First-principles data

Ca₂Ni₆GeC (R3̄m, No. 166)
functional: r2SCAN meta-GGA
average QTAIM charge of Ca: 1.34 e
average QTAIM charge of Ni: -0.18 e
average QTAIM charge of Ge: -0.48 e
average QTAIM charge of C: -1.09 e

hafnium nickel copper antimonide (Hf₄NiCuSb₂) (Pm, No. 6)
functional: r2SCAN meta-GGA
average QTAIM charge of Hf: 1.42 e
average QTAIM charge of Ni: -1.54 e
average QTAIM charge of Cu: -1.37 e
average QTAIM charge of Sb: -1.38 e